At the PBEsol+D3(BJ) level, Cs2P2S5O (Imm2) shows a hole eff. mass (directional harmonic avg.) of 1.155 m0 and a ΔH_mix relative to CsPS3 (Immm) and CsPO3 (Immm) of 4.816 meV/atom.

At the PBEsol level, InB4N3P2 (Imm2) shows a hole eff. mass (directional harmonic avg.) of 0.433 m0.

At the r2SCAN level, AlNaSe2S (Cm) shows a hole eff. mass (directional harmonic avg.) of 0.142 m0.

At the r2SCAN+D3(BJ)-ATM level, LiNa3Cs2F6 (C2) (remark: doubtful) shows a hole eff. mass (directional harmonic avg.) of 2.216 m0.